{"formula": "FeNb2S6", "sg": "C2/m", "xc": "hybrid DFT (HSE06)", "remark": "doubtful: it includes the strain energy of another functional's geometry", "E_f [eV per atom]": -0.89}
{"formula": "Pb3Ti2SnO9", "sg": "Pmm2", "case": "neutral Pb_Ti center, 30-atom simulation cell, with respect to the elemental phases", "xc": "DFT (r2SCAN)", "defect formation energy [eV]": 8.01}